Mn at the hcp Ru Σ7(0001) twist boundary (0.75 solute atoms per nm²) was studied in DFT (r2SCAN) (remark: this method missed its lab check), where its lowest segregation energy E$_{seg}$,min with respect to the most stable solute site in bulk Ru (negative if bound) equals -0.33 eV.